We ran binary-encounter-Bethe (BEB) theory on Hartree-Fock orbitals with an ωB97M-V threshold on gaseous InBr3(C2H4) (name: tribromo(ethylene)indium) (remark: not checked against measurements) and found that its total electron-impact ionization cross section at 100 eV is 19.5 Å², its total electron-impact ionization cross section at 200 eV is 15.0 Å², its total electron-impact ionization cross section at 500 eV is 8.72 Å² and its total electron-impact ionization cross section at 1000 eV is 5.28 Å². We ran binary-encounter-Bethe (BEB) theory on Hartree-Fock orbitals with an ωB97M-V threshold on gaseous ZnMeBr (name: bromo(methyl)zinc) (remark: not checked against measurements) and found that its total electron-impact ionization cross section at 100 eV is 9.69 Å², its total electron-impact ionization cross section at 200 eV is 7.69 Å², its total electron-impact ionization cross section at 500 eV is 4.67 Å² and its total electron-impact ionization cross section at 1000 eV is 2.92 Å². We ran binary-encounter-Bethe (BEB) theory on Hartree-Fock orbitals with an ωB97M-V threshold on gaseous GeHBr3 (name: tribromogermane) (remark: not checked against measurements) and found that its total electron-impact ionization cross section at 100 eV is 13.7 Å², its total electron-impact ionization cross section at 200 eV is 10.2 Å², its total electron-impact ionization cross section at 500 eV is 5.70 Å² and its total electron-impact ionization cross section at 1000 eV is 3.38 Å². When gaseous PbO2 (name: lead dioxide) is calculated with binary-encounter-Bethe (BEB) theory on Hartree-Fock orbitals with an ωB97M-V threshold (remark: not checked against measurements; too low, as an outer core shell is left out), the total electron-impact ionization cross section at 100 eV is 6.30 Å², the total electron-impact ionization cross section at 200 eV is 5.19 Å², the total electron-impact ionization cross section at 500 eV is 3.15 Å² and the total electron-impact ionization cross section at 1000 eV is 1.93 Å². When gaseous ZrF4(NHMe2) (name: (dimethylamine)tetrafluorozirconium) is calculated with binary-encounter-Bethe (BEB) theory on Hartree-Fock orbitals with an ωB97M-V threshold (remark: not checked against measurements; Hartree-Fock's electronic state may differ from DFT's), the total electron-impact ionization cross section at 100 eV is 14.0 Å², the total electron-impact ionization cross section at 200 eV is 12.4 Å², the total electron-impact ionization cross section at 500 eV is 7.92 Å² and the total electron-impact ionization cross section at 1000 eV is 4.98 Å². We ran binary-encounter-Bethe (BEB) theory on Hartree-Fock orbitals with an ωB97M-V threshold on gaseous SnClBr3 (name: tribromochlorotin) (remark: not checked against measurements) and found that its total electron-impact ionization cross section at 100 eV is 16.1 Å², its total electron-impact ionization cross section at 200 eV is 12.1 Å², its total electron-impact ionization cross section at 500 eV is 6.81 Å² and its total electron-impact ionization cross section at 1000 eV is 4.05 Å². When gaseous TiH3(SH) (name: trihydrido(sulfanyl)titanium) is calculated with binary-encounter-Bethe (BEB) theory on Hartree-Fock orbitals with an ωB97M-V threshold (remark: not checked against measurements; Hartree-Fock's electronic state may differ from DFT's), the total electron-impact ionization cross section at 100 eV is 8.20 Å², the total electron-impact ionization cross section at 200 eV is 6.32 Å², the total electron-impact ionization cross section at 500 eV is 3.64 Å² and the total electron-impact ionization cross section at 1000 eV is 2.19 Å². We ran binary-encounter-Bethe (BEB) theory on Hartree-Fock orbitals with an ωB97M-V threshold on gaseous In(CH2tBu)Cl2 (name: dichloro(neopentyl)indium) (remark: not checked against measurements) and found that its total electron-impact ionization cross section at 100 eV is 21.7 Å², its total electron-impact ionization cross section at 200 eV is 17.4 Å², its total electron-impact ionization cross section at 500 eV is 10.3 Å² and its total electron-impact ionization cross section at 1000 eV is 6.28 Å². When gaseous SnF4(PMe3) (name: tetrafluoro(trimethylphosphine)tin) is calculated with binary-encounter-Bethe (BEB) theory on Hartree-Fock orbitals with an ωB97M-V threshold (remark: not checked against measurements), the total electron-impact ionization cross section at 100 eV is 16.7 Å², the total electron-impact ionization cross section at 200 eV is 14.3 Å², the total electron-impact ionization cross section at 500 eV is 8.92 Å² and the total electron-impact ionization cross section at 1000 eV is 5.54 Å². We ran binary-encounter-Bethe (BEB) theory on Hartree-Fock orbitals with an ωB97M-V threshold on gaseous BBr2(SH) (name: dibromo(sulfanyl)borane) (remark: not checked against measurements) and found that its total electron-impact ionization cross section at 100 eV is 12.2 Å², its total electron-impact ionization cross section at 200 eV is 9.16 Å², its total electron-impact ionization cross section at 500 eV is 5.14 Å² and its total electron-impact ionization cross section at 1000 eV is 3.06 Å². When gaseous Mo(SiH3)F5 (name: pentafluoro(silyl)molybdenum) is calculated with binary-encounter-Bethe (BEB) theory on Hartree-Fock orbitals with an ωB97M-V threshold (remark: not checked against measurements; Hartree-Fock's electronic state may differ from DFT's), the total electron-impact ionization cross section at 100 eV is 11.6 Å², the total electron-impact ionization cross section at 200 eV is 10.4 Å², the total electron-impact ionization cross section at 500 eV is 6.78 Å² and the total electron-impact ionization cross section at 1000 eV is 4.29 Å². When gaseous MnBr2 (name: manganese dibromide) is calculated with binary-encounter-Bethe (BEB) theory on Hartree-Fock orbitals with an ωB97M-V threshold (remark: not checked against measurements; its ionization threshold is unsure; Hartree-Fock's electronic state may differ from DFT's), the total electron-impact ionization cross section at 100 eV is 10.5 Å², the total electron-impact ionization cross section at 200 eV is 8.08 Å², the total electron-impact ionization cross section at 500 eV is 4.72 Å² and the total electron-impact ionization cross section at 1000 eV is 2.87 Å². We ran binary-encounter-Bethe (BEB) theory on Hartree-Fock orbitals with an ωB97M-V threshold on gaseous ScH3 (name: scandium trihydride) (remark: not checked against measurements; Hartree-Fock's electronic state may differ from DFT's) and found that its total electron-impact ionization cross section at 100 eV is 5.36 Å², its total electron-impact ionization cross section at 200 eV is 4.01 Å², its total electron-impact ionization cross section at 500 eV is 2.27 Å² and its total electron-impact ionization cross section at 1000 eV is 1.36 Å². When gaseous MoMeF5 (name: pentafluoro(methyl)molybdenum) is calculated with binary-encounter-Bethe (BEB) theory on Hartree-Fock orbitals with an ωB97M-V threshold (remark: not checked against measurements; Hartree-Fock's electronic state may differ from DFT's), the total electron-impact ionization cross section at 100 eV is 10.4 Å², the total electron-impact ionization cross section at 200 eV is 9.61 Å², the total electron-impact ionization cross section at 500 eV is 6.39 Å² and the total electron-impact ionization cross section at 1000 eV is 4.08 Å². We ran binary-encounter-Bethe (BEB) theory on Hartree-Fock orbitals with an ωB97M-V threshold on gaseous VOCl3 (name: trichlorooxovanadium) (remark: not checked against measurements; Hartree-Fock's electronic state may differ from DFT's) and found that its total electron-impact ionization cross section at 100 eV is 12.2 Å², its total electron-impact ionization cross section at 200 eV is 9.89 Å², its total electron-impact ionization cross section at 500 eV is 5.93 Å² and its total electron-impact ionization cross section at 1000 eV is 3.62 Å². We ran binary-encounter-Bethe (BEB) theory on Hartree-Fock orbitals with an ωB97M-V threshold on gaseous Si(OMe)3(OEt) (name: ethoxytrimethoxysilane) (remark: not checked against measurements) and found that its total electron-impact ionization cross section at 100 eV is 21.2 Å², its total electron-impact ionization cross section at 200 eV is 17.6 Å², its total electron-impact ionization cross section at 500 eV is 10.7 Å² and its total electron-impact ionization cross section at 1000 eV is 6.54 Å². We ran binary-encounter-Bethe (BEB) theory on Hartree-Fock orbitals with an ωB97M-V threshold on gaseous CH2CHO (name: vinoxy radical) (remark: not checked against measurements) and found that its total electron-impact ionization cross section at 100 eV is 5.63 Å², its total electron-impact ionization cross section at 200 eV is 4.68 Å², its total electron-impact ionization cross section at 500 eV is 2.85 Å² and its total electron-impact ionization cross section at 1000 eV is 1.75 Å². We ran binary-encounter-Bethe (BEB) theory on Hartree-Fock orbitals with an ωB97M-V threshold on gaseous WCl5(OiPr) (name: pentachloro(isopropoxo)tungsten) (remark: not checked against measurements; Hartree-Fock's electronic state may differ from DFT's) and found that its total electron-impact ionization cross section at 100 eV is 27.1 Å², its total electron-impact ionization cross section at 200 eV is 21.5 Å², its total electron-impact ionization cross section at 500 eV is 12.6 Å² and its total electron-impact ionization cross section at 1000 eV is 7.62 Å². We ran binary-encounter-Bethe (BEB) theory on Hartree-Fock orbitals with an ωB97M-V threshold on gaseous SnF2Cl (name: chlorodifluorotin) (remark: not checked against measurements) and found that its total electron-impact ionization cross section at 100 eV is 7.64 Å², its total electron-impact ionization cross section at 200 eV is 6.41 Å², its total electron-impact ionization cross section at 500 eV is 3.95 Å² and its total electron-impact ionization cross section at 1000 eV is 2.44 Å². We ran binary-encounter-Bethe (BEB) theory on Hartree-Fock orbitals with an ωB97M-V threshold on gaseous MoF5(NHMe) (name: pentafluoro(methylamido)molybdenum) (remark: not checked against measurements; Hartree-Fock's electronic state may differ from DFT's) and found that its total electron-impact ionization cross section at 100 eV is 12.1 Å², its total electron-impact ionization cross section at 200 eV is 11.1 Å², its total electron-impact ionization cross section at 500 eV is 7.32 Å² and its total electron-impact ionization cross section at 1000 eV is 4.65 Å². When gaseous TaHCl4 (name: tetrachlorohydridotantalum) is calculated with binary-encounter-Bethe (BEB) theory on Hartree-Fock orbitals with an ωB97M-V threshold (remark: not checked against measurements; Hartree-Fock's electronic state may differ from DFT's), the total electron-impact ionization cross section at 100 eV is 15.3 Å², the total electron-impact ionization cross section at 200 eV is 12.0 Å², the total electron-impact ionization cross section at 500 eV is 6.96 Å² and the total electron-impact ionization cross section at 1000 eV is 4.20 Å². We ran binary-encounter-Bethe (BEB) theory on Hartree-Fock orbitals with an ωB97M-V threshold on gaseous (CF3)2C=CH2 (name: hexafluoroisobutene) (remark: not checked against measurements) and found that its total electron-impact ionization cross section at 100 eV is 11.5 Å², its total electron-impact ionization cross section at 200 eV is 10.6 Å², its total electron-impact ionization cross section at 500 eV is 7.08 Å² and its total electron-impact ionization cross section at 1000 eV is 4.52 Å². When gaseous HfCl4(OH2) (name: aquatetrachlorohafnium) is calculated with binary-encounter-Bethe (BEB) theory on Hartree-Fock orbitals with an ωB97M-V threshold (remark: not checked against measurements; Hartree-Fock's electronic state may differ from DFT's), the total electron-impact ionization cross section at 100 eV is 17.3 Å², the total electron-impact ionization cross section at 200 eV is 13.6 Å², the total electron-impact ionization cross section at 500 eV is 7.96 Å² and the total electron-impact ionization cross section at 1000 eV is 4.81 Å². We ran binary-encounter-Bethe (BEB) theory on Hartree-Fock orbitals with an ωB97M-V threshold on gaseous Al(OH)3 (name: trihydroxoaluminium) (remark: not checked against measurements) and found that its total electron-impact ionization cross section at 100 eV is 7.71 Å², its total electron-impact ionization cross section at 200 eV is 6.56 Å², its total electron-impact ionization cross section at 500 eV is 4.06 Å² and its total electron-impact ionization cross section at 1000 eV is 2.51 Å². When gaseous Sn(GeH3)Cl3 (name: trichloro(germyl)tin) is calculated with binary-encounter-Bethe (BEB) theory on Hartree-Fock orbitals with an ωB97M-V threshold (remark: not checked against measurements), the total electron-impact ionization cross section at 100 eV is 15.7 Å², the total electron-impact ionization cross section at 200 eV is 11.9 Å², the total electron-impact ionization cross section at 500 eV is 6.71 Å² and the total electron-impact ionization cross section at 1000 eV is 3.99 Å². We ran binary-encounter-Bethe (BEB) theory on Hartree-Fock orbitals with an ωB97M-V threshold on gaseous RhF2 (name: rhodium difluoride) (remark: not checked against measurements; Hartree-Fock's electronic state may differ from DFT's) and found that its total electron-impact ionization cross section at 100 eV is 6.22 Å², its total electron-impact ionization cross section at 200 eV is 5.69 Å², its total electron-impact ionization cross section at 500 eV is 3.77 Å² and its total electron-impact ionization cross section at 1000 eV is 2.40 Å². When gaseous BF3(thf) (name: trifluoro(tetrahydrofuran)boron) is calculated with binary-encounter-Bethe (BEB) theory on Hartree-Fock orbitals with an ωB97M-V threshold (remark: not checked against measurements), the total electron-impact ionization cross section at 100 eV is 14.3 Å², the total electron-impact ionization cross section at 200 eV is 12.4 Å², the total electron-impact ionization cross section at 500 eV is 7.84 Å² and the total electron-impact ionization cross section at 1000 eV is 4.90 Å². We ran binary-encounter-Bethe (BEB) theory on Hartree-Fock orbitals with an ωB97M-V threshold on gaseous SnCl4(py) (name: tetrachloro(pyridine)tin) (remark: not checked against measurements) and found that its total electron-impact ionization cross section at 100 eV is 25.4 Å², its total electron-impact ionization cross section at 200 eV is 20.0 Å², its total electron-impact ionization cross section at 500 eV is 11.6 Å² and its total electron-impact ionization cross section at 1000 eV is 7.00 Å². We ran binary-encounter-Bethe (BEB) theory on Hartree-Fock orbitals with an ωB97M-V threshold on gaseous PbOF2 (name: difluorooxolead) (remark: not checked against measurements; too low, as an outer core shell is left out) and found that its total electron-impact ionization cross section at 100 eV is 6.46 Å², its total electron-impact ionization cross section at 200 eV is 5.68 Å², its total electron-impact ionization cross section at 500 eV is 3.64 Å² and its total electron-impact ionization cross section at 1000 eV is 2.28 Å². When gaseous BCl2(OSiMe3) (name: dichloro(trimethylsiloxy)borane) is calculated with binary-encounter-Bethe (BEB) theory on Hartree-Fock orbitals with an ωB97M-V threshold (remark: not checked against measurements), the total electron-impact ionization cross section at 100 eV is 19.6 Å², the total electron-impact ionization cross section at 200 eV is 15.5 Å², the total electron-impact ionization cross section at 500 eV is 9.04 Å² and the total electron-impact ionization cross section at 1000 eV is 5.46 Å². When gaseous SbO2(OH) (name: hydroxodioxoantimony) is calculated with binary-encounter-Bethe (BEB) theory on Hartree-Fock orbitals with an ωB97M-V threshold (remark: not checked against measurements), the total electron-impact ionization cross section at 100 eV is 7.66 Å², the total electron-impact ionization cross section at 200 eV is 6.50 Å², the total electron-impact ionization cross section at 500 eV is 4.03 Å² and the total electron-impact ionization cross section at 1000 eV is 2.49 Å². When gaseous GeF(OH) (name: fluoro(hydroxo)germanium) is calculated with binary-encounter-Bethe (BEB) theory on Hartree-Fock orbitals with an ωB97M-V threshold (remark: not checked against measurements), the total electron-impact ionization cross section at 100 eV is 5.49 Å², the total electron-impact ionization cross section at 200 eV is 4.66 Å², the total electron-impact ionization cross section at 500 eV is 2.90 Å² and the total electron-impact ionization cross section at 1000 eV is 1.80 Å².